Ba3SrMo4O16 in P1, +0.75% biaxial strain in the (010) plane by PBEsol (remark: doubtful) -> electron effective mass 2.38 m0
LiMg6GaO8 in P4/mmm, no. 123, uniaxial strain ∥ [110]: +2% by vdW-DF-cx -> electron effective mass 0.42 m0
K3HI2 in P4/mmm, no. 123 by PBE+D3 -> electron effective mass 0.45 m0
GaAlO3 in R3m, no. 160 by PBEsol -> electron effective mass 0.32 m0